Calculated properties

Compound; System; Theory; Remark; E_vac − E_CBM [eV]
SbNbC2; 2D sheet; PBE+D3(BJ); doubtful; 5.03
WSSe; 2D sheet; LAK; doubtful; 3.15
Sb2Se2Te; 2D sheet, parallel-stacked bilayer, Se on top of Te; PBE+D3; doubtful; 3.91
SbBiSeTe2; 2D sheet, parallel-stacked bilayer, Te on top of Se; PBEsol+D3; doubtful; 4.53